Calculated properties

InSc<sub>2</sub>Te (P6<sub>3</sub>/mmc, hexagonal), (10-10) slab
functional: DFT-r2SCAN
remark: on (10−10), with the saddle 0.15 eV below the gas
E<sub>a</sub>(NH<sub>3</sub>(g) dissociative adsorption, r2SCAN): 0.00 eV

S<sub>4</sub>Sc<sub>5</sub>Sn (C2/m, monoclinic), (101) slab
functional: DFT-r2SCAN
remark: on (101), N next to Sc, H to Sc and Sn
E<sub>a</sub>(NH<sub>3</sub>(g) dissociative adsorption, r2SCAN): 0.45 eV
dissociation barrier of adsorbed NH<sub>3</sub> (r2SCAN): 1.42 eV
transition-state (TS) energy for NH<sub>3</sub> splitting at the r2SCAN level: 0.447 eV
NH<sub>3</sub> dissociated-state energy with the fragments next to each other (r2SCAN meta-GGA): 0.09 eV

α-Ti (P6<sub>3</sub>/mmc, hexagonal), (0001) slab
functional: DFT-r2SCAN
remark: on (0001), with the saddle 0.60 eV below the gas
E<sub>a</sub>(NH<sub>3</sub>(g) dissociative adsorption, r2SCAN): 0.00 eV

Au<sub>4</sub>In<sub>7</sub>La<sub>3</sub> (C2/m, monoclinic), (112) slab
functional: DFT-r2SCAN
remark: on (112), N next to La, H to Au and La
E<sub>a</sub>(NH<sub>3</sub>(g) dissociative adsorption, r2SCAN): 0.15 eV
dissociation barrier of adsorbed NH<sub>3</sub> (r2SCAN): 1.20 eV
transition-state (TS) energy for NH<sub>3</sub> splitting at the r2SCAN level: 0.153 eV

AlCa<sub>4</sub>Zn<sub>3</sub> (Pmm2, orthorhombic), (001) slab
functional: DFT-r2SCAN
remark: on the second side of (001), N next to Ca, H to Ca and Zn
E<sub>a</sub>(NH<sub>3</sub>(g) dissociative adsorption, r2SCAN): 0.08 eV
dissociation barrier of adsorbed NH<sub>3</sub> (r2SCAN): 0.83 eV
transition-state (TS) energy for NH<sub>3</sub> splitting at the r2SCAN level: 0.083 eV
NH<sub>3</sub> dissociated-state energy with the fragments next to each other (r2SCAN meta-GGA): -1.63 eV

CoSi<sub>2</sub>Tb (Cmcm, orthorhombic), (110) slab
functional: DFT-r2SCAN
remark: on (110), with the saddle 0.14 eV below the gas
E<sub>a</sub>(NH<sub>3</sub>(g) dissociative adsorption, r2SCAN): 0.00 eV

N<sub>3</sub>NbSc<sub>2</sub> (I4/mmm, tetragonal), (001) slab
functional: DFT-r2SCAN
remark: on (001), N next to Sc, H to N and Sc
E<sub>a</sub>(NH<sub>3</sub>(g) dissociative adsorption, r2SCAN): 0.09 eV
dissociation barrier of adsorbed NH<sub>3</sub> (r2SCAN): 0.75 eV
transition-state (TS) energy for NH<sub>3</sub> splitting at the r2SCAN level: 0.095 eV

Er5GeS4 (I4/m), (001) surface
functional: DFT-r2SCAN
remark: on (001), N next to Er, H to Er and Ge
E<sub>a</sub>(NH<sub>3</sub>(g) dissociative adsorption, r2SCAN): 0.16 eV
dissociation barrier of adsorbed NH<sub>3</sub> (r2SCAN): 1.12 eV
transition-state (TS) energy for NH<sub>3</sub> splitting at the r2SCAN level: 0.16 eV
NH<sub>3</sub> dissociated-state energy with the fragments next to each other (r2SCAN meta-GGA): -0.35 eV

TmCoC2 (Amm2), (100)-oriented surface
functional: DFT-r2SCAN
remark: on (100), with the saddle 0.56 eV below the gas
E<sub>a</sub>(NH<sub>3</sub>(g) dissociative adsorption, r2SCAN): 0.00 eV

CoGeMn (P6<sub>3</sub>mc, hexagonal), (10-12) slab
functional: DFT-r2SCAN
remark: on the first side of (10−12), N next to Co and Mn, H to Co
E<sub>a</sub>(NH<sub>3</sub>(g) dissociative adsorption, r2SCAN): 0.11 eV
dissociation barrier of adsorbed NH<sub>3</sub> (r2SCAN): 0.96 eV
transition-state (TS) energy for NH<sub>3</sub> splitting at the r2SCAN level: 0.112 eV

Y8C5 (C2/m), (20-1) surface
functional: DFT-r2SCAN
remark: on (20−1), with the saddle 0.60 eV below the gas
E<sub>a</sub>(NH<sub>3</sub>(g) dissociative adsorption, r2SCAN): 0.00 eV

Er<sub>4</sub>SiTe<sub>3</sub> (Cmmm, orthorhombic), (201) slab
functional: DFT-r2SCAN
remark: on (201), with the saddle 0.08 eV below the gas
E<sub>a</sub>(NH<sub>3</sub>(g) dissociative adsorption, r2SCAN): 0.00 eV

B<sub>4</sub>GdMn (Pbam, orthorhombic), (211) slab
functional: DFT-r2SCAN
remark: on (211), with the saddle 0.29 eV below the gas
E<sub>a</sub>(NH<sub>3</sub>(g) dissociative adsorption, r2SCAN): 0.00 eV

N<sub>6</sub>Sc<sub>5</sub>Ti (C2/m, monoclinic), (131) slab
functional: DFT-r2SCAN
remark: on (131), with the saddle 0.06 eV below the gas
E<sub>a</sub>(NH<sub>3</sub>(g) dissociative adsorption, r2SCAN): 0.00 eV

Ca<sub>3</sub>GaO (Pm-3m, cubic), (100) slab
functional: DFT-r2SCAN
remark: on the Ca2O side of (100), with the saddle 0.01 eV below the gas
E<sub>a</sub>(NH<sub>3</sub>(g) dissociative adsorption, r2SCAN): 0.00 eV

Sc<sub>3</sub>Se (Pnma, orthorhombic), (031) slab
functional: DFT-r2SCAN
remark: on (031), with the saddle 0.70 eV below the gas
E<sub>a</sub>(NH<sub>3</sub>(g) dissociative adsorption, r2SCAN): 0.00 eV

YCoSn (Pnma), (101) surface
functional: DFT-r2SCAN
remark: on (101), with the saddle 0.19 eV below the gas
E<sub>a</sub>(NH<sub>3</sub>(g) dissociative adsorption, r2SCAN): 0.00 eV

Co<sub>3</sub>Ga<sub>4</sub>Mn (P4/mmm, tetragonal), (112) slab
functional: DFT-r2SCAN
remark: on (112), N next to Mn, H to Co and Mn
E<sub>a</sub>(NH<sub>3</sub>(g) dissociative adsorption, r2SCAN): 0.73 eV
dissociation barrier of adsorbed NH<sub>3</sub> (r2SCAN): 1.47 eV
transition-state (TS) energy for NH<sub>3</sub> splitting at the r2SCAN level: 0.73 eV

HfN<sub>3</sub>Sc<sub>2</sub> (I4/mmm, tetragonal), (001) slab
functional: DFT-r2SCAN
remark: on (001), with the saddle 0.02 eV below the gas
E<sub>a</sub>(NH<sub>3</sub>(g) dissociative adsorption, r2SCAN): 0.00 eV

Al<sub>2</sub>CTa<sub>3</sub> (P4<sub>1</sub>32, cubic), (110) slab
functional: DFT-r2SCAN
remark: on (110), with the saddle 0.76 eV below the gas
E<sub>a</sub>(NH<sub>3</sub>(g) dissociative adsorption, r2SCAN): 0.00 eV

TiNbRe2 (Fm-3m), (110) surface
functional: DFT-r2SCAN
remark: on (110), with the saddle 0.56 eV below the gas
E<sub>a</sub>(NH<sub>3</sub>(g) dissociative adsorption, r2SCAN): 0.00 eV

CdCu<sub>2</sub>GeTe<sub>4</sub> (I-42m, tetragonal), (102) slab
functional: DFT-r2SCAN
remark: on (102), N next to Ge, H to Te
E<sub>a</sub>(NH<sub>3</sub>(g) dissociative adsorption, r2SCAN): 0.26 eV
dissociation barrier of adsorbed NH<sub>3</sub> (r2SCAN): 1.38 eV
transition-state (TS) energy for NH<sub>3</sub> splitting at the r2SCAN level: 0.257 eV
NH<sub>3</sub> dissociated-state energy with the fragments next to each other (r2SCAN meta-GGA): 0.11 eV

Ca2Ag12Ga5 (R-3m), (11-20) surface
functional: DFT-r2SCAN
remark: on the Ca2Ag2Ga3 side of (11−20), N next to Ca, H to Ag and Ca
E<sub>a</sub>(NH<sub>3</sub>(g) dissociative adsorption, r2SCAN): 0.21 eV
dissociation barrier of adsorbed NH<sub>3</sub> (r2SCAN): 1.18 eV
transition-state (TS) energy for NH<sub>3</sub> splitting at the r2SCAN level: 0.209 eV

Co<sub>2</sub>GaZr<sub>2</sub> (Immm, orthorhombic), (001) slab
functional: DFT-r2SCAN
remark: on (001), with the saddle 0.41 eV below the gas
E<sub>a</sub>(NH<sub>3</sub>(g) dissociative adsorption, r2SCAN): 0.00 eV

As<sub>4</sub>CdGeIn<sub>2</sub> (I-42m, tetragonal), (110) slab
functional: DFT-r2SCAN
remark: on the CdGeAs2 side of (110), N next to Ge, H to As
E<sub>a</sub>(NH<sub>3</sub>(g) dissociative adsorption, r2SCAN): 0.34 eV
dissociation barrier of adsorbed NH<sub>3</sub> (r2SCAN): 1.36 eV
transition-state (TS) energy for NH<sub>3</sub> splitting at the r2SCAN level: 0.343 eV
NH<sub>3</sub> dissociated-state energy with the fragments next to each other (r2SCAN meta-GGA): -0.65 eV

cubic perovskite FeO<sub>3</sub>Sr (Pm-3m, cubic), (211) slab
functional: DFT-r2SCAN
remark: on (211)
E<sub>a</sub>(NH<sub>3</sub>(g) dissociative adsorption, r2SCAN): 0.00 eV

HoGa (Cmcm), (010) surface
functional: DFT-r2SCAN
remark: on (010), with the saddle 0.13 eV below the gas
E<sub>a</sub>(NH<sub>3</sub>(g) dissociative adsorption, r2SCAN): 0.00 eV

Au<sub>4</sub>Ge<sub>2</sub>La (Cmmm, orthorhombic), (010) slab
functional: DFT-r2SCAN
remark: on (010), N next to La, H to Ge and La
E<sub>a</sub>(NH<sub>3</sub>(g) dissociative adsorption, r2SCAN): 0.25 eV
dissociation barrier of adsorbed NH<sub>3</sub> (r2SCAN): 1.10 eV
transition-state (TS) energy for NH<sub>3</sub> splitting at the r2SCAN level: 0.251 eV
NH<sub>3</sub> dissociated-state energy with the fragments next to each other (r2SCAN meta-GGA): -0.69 eV

antiperovskite CCo<sub>3</sub>Mg, (100) slab
functional: DFT-r2SCAN
remark: on the MgCo side of (100), with the saddle 0.20 eV below the gas
E<sub>a</sub>(NH<sub>3</sub>(g) dissociative adsorption, r2SCAN): 0.00 eV

alpha-ThSi2-type Ge<sub>2</sub>La, (112) slab
functional: DFT-r2SCAN
remark: on (112), N next to La, H to Ge and La
E<sub>a</sub>(NH<sub>3</sub>(g) dissociative adsorption, r2SCAN): 0.32 eV
dissociation barrier of adsorbed NH<sub>3</sub> (r2SCAN): 1.19 eV
transition-state (TS) energy for NH<sub>3</sub> splitting at the r2SCAN level: 0.319 eV
NH<sub>3</sub> dissociated-state energy with the fragments next to each other (r2SCAN meta-GGA): -0.31 eV

Heusler GaNi<sub>2</sub>Zr, (110) slab
functional: DFT-r2SCAN
remark: on (110), with the saddle 0.42 eV below the gas
E<sub>a</sub>(NH<sub>3</sub>(g) dissociative adsorption, r2SCAN): 0.00 eV

Tb5Zn4In (P4/mmm), (110)-oriented surface
functional: DFT-r2SCAN
remark: on (110), with the saddle 0.08 eV below the gas
E<sub>a</sub>(NH<sub>3</sub>(g) dissociative adsorption, r2SCAN): 0.00 eV